{"formula": "cubic PtNiV₆", "sg": "Pm3̄, no. 200", "case": "keeping the Ta₆NiPt lattice", "xc": "DFT (PBEsol)", "lowest optical phonon at the zone centre (negative if imaginary) [cm⁻¹]": 63.71}
{"formula": "orthorhombic Ni₂Sc₂Ge", "sg": "Immm, no. 71", "case": "+2% (010) biaxial strain", "xc": "hybrid DFT (HSE06)", "density of states within about 0.2 eV of the Fermi level [states/eV per atom]": 0.432, "energy relative to the unstrained cell [meV/atom]": 8.636, "mean in-plane stress, positive in tension [GPa]": 4.378}